a single Ru adatom on bare NiSi(010), in the setting Pnma, whose b is the shortest axis / transition-state theory on rev-vdW-DF2 with r²SCAN+rVV10's prefactor (remark: the same calculation in r2SCAN+rVV10 missed its lab check on barriers; probably depends on the cell's size; the thin slab distorts; the surface is metastable, as it has a lower form) / rate per path of hopping in the second easiest direction (25 °C): 1.6e-44 s⁻¹ / rate per path of hopping in the second easiest direction (100 °C): 4.1e-33 s⁻¹ / rate per path of hopping in the second easiest direction (250 °C): 4.3e-20 s⁻¹ / rate per path of hopping in the second easiest direction (400 °C): 7.1e-13 s⁻¹
lone Al adatom on pristine Si(100) (asymmetric dimers, p(2×2) periodicity) / transition-state theory on r²SCAN+rVV10 (remark: this method missed its lab check on barriers; a lower route may have been missed; may depend on the cell and k-mesh) / rate per path of hopping in the second easiest direction (25 °C): 58 s⁻¹ / rate per path of hopping in the second easiest direction (100 °C): 11000 s⁻¹ / rate per path of hopping in the second easiest direction (250 °C): 4.1e+06 s⁻¹ / rate per path of hopping in the second easiest direction (400 °C): 1.1e+08 s⁻¹
Co/Cu(110) (single adatom) / transition-state theory on PBEsol with r²SCAN+rVV10's prefactor (remark: the same calculation in r2SCAN+rVV10 missed its lab check on barriers) / rate per path of hopping in the second easiest direction (25 °C): 6.1e-17 s⁻¹ / rate per path of hopping in the second easiest direction (100 °C): 3.8e-11 s⁻¹ / rate per path of hopping in the second easiest direction (250 °C): 0.00015 s⁻¹ / rate per path of hopping in the second easiest direction (400 °C): 0.70 s⁻¹
individual Ta atom on an uncovered AlN(10-10) substrate / transition-state theory on PBEsol with r²SCAN+rVV10's prefactor (remark: the same calculation in r2SCAN+rVV10 missed its lab check on barriers; assumes that the spin changes freely along the path) / rate per path of hopping in the second easiest direction (25 °C): 6.3e-47 s⁻¹ / rate per path of hopping in the second easiest direction (100 °C): 5.4e-35 s⁻¹ / rate per path of hopping in the second easiest direction (250 °C): 2.1e-21 s⁻¹ / rate per path of hopping in the second easiest direction (400 °C): 7.5e-14 s⁻¹
Ru/W(100) (single adatom) / transition-state theory on PBEsol with r²SCAN+rVV10's prefactor (remark: the same calculation in r2SCAN+rVV10 missed its lab check on barriers) / rate per path of hopping in the second easiest direction (25 °C): 2.1e-17 s⁻¹ / rate per path of hopping in the second easiest direction (100 °C): 1.5e-11 s⁻¹ / rate per path of hopping in the second easiest direction (250 °C): 6.6e-05 s⁻¹ / rate per path of hopping in the second easiest direction (400 °C): 0.32 s⁻¹
single Zn adatom on bare α-quartz SiO2(0001), closed by siloxane bridges / transition-state theory on rev-vdW-DF2 (remark: the same calculation in r2SCAN+rVV10 missed its lab check on barriers; the prefactor is assumed, and may be tenfold off; only a scale, as the barrier is under 3 kT) / rate per path of hopping in the second easiest direction (25 °C): 3.1e+12 s⁻¹ / rate per path of hopping in the second easiest direction (100 °C): 4.4e+12 s⁻¹ / rate per path of hopping in the second easiest direction (250 °C): 7.3e+12 s⁻¹ / rate per path of hopping in the second easiest direction (400 °C): 1e+13 s⁻¹
individual Rh atom on an uncovered GaN(10-10) substrate / transition-state theory on r²SCAN+rVV10 (remark: this method missed its lab check on barriers; the search for paths was incomplete) / rate per path of hopping in the second easiest direction (25 °C): 7.1e-05 s⁻¹ / rate per path of hopping in the second easiest direction (100 °C): 0.15 s⁻¹ / rate per path of hopping in the second easiest direction (250 °C): 890 s⁻¹ / rate per path of hopping in the second easiest direction (400 °C): 110000 s⁻¹
a single Al adatom on bare cubic TaN(100), distorted / transition-state theory on RPBE with rev-vdW-DF2's prefactor (remark: the same calculation in r2SCAN+rVV10 missed its lab check on barriers; a soft, vacancy-free slab, unlike the real crystal) / rate per path of hopping in the second easiest direction (25 °C): 2.9 s⁻¹ / rate per path of hopping in the second easiest direction (100 °C): 800 s⁻¹ / rate per path of hopping in the second easiest direction (250 °C): 480000 s⁻¹ / rate per path of hopping in the second easiest direction (400 °C): 1.7e+07 s⁻¹
a single Cu adatom on Ir(110) / transition-state theory on PBEsol (remark: the same calculation in r2SCAN+rVV10 missed its lab check on barriers) / rate per path of hopping in the second easiest direction (25 °C): 1.3e-09 s⁻¹ / rate per path of hopping in the second easiest direction (100 °C): 2.7e-05 s⁻¹ / rate per path of hopping in the second easiest direction (250 °C): 2.2 s⁻¹ / rate per path of hopping in the second easiest direction (400 °C): 1200 s⁻¹
Mo/Al(110) (single adatom) / transition-state theory on PBEsol with r²SCAN+rVV10's prefactor (remark: the same calculation in r2SCAN+rVV10 missed its lab check on barriers; the adatom is metastable, as it's lower once it enters or rearranges the surface) / rate per path of hopping in the second easiest direction (25 °C): 2.7e-26 s⁻¹ / rate per path of hopping in the second easiest direction (100 °C): 1.3e-18 s⁻¹ / rate per path of hopping in the second easiest direction (250 °C): 7.6e-10 s⁻¹ / rate per path of hopping in the second easiest direction (400 °C): 5.5e-05 s⁻¹
a single Cu adatom on bare tetragonal W2N(001), of the β-Mo2N type / transition-state theory on RPBE with rev-vdW-DF2's prefactor (remark: the same calculation in r2SCAN+rVV10 missed its lab check on barriers; the surface is metastable, as it has a lower form) / rate per path of hopping in the second easiest direction (25 °C): 0.016 s⁻¹ / rate per path of hopping in the second easiest direction (100 °C): 15 s⁻¹ / rate per path of hopping in the second easiest direction (250 °C): 37000 s⁻¹ / rate per path of hopping in the second easiest direction (400 °C): 2.7e+06 s⁻¹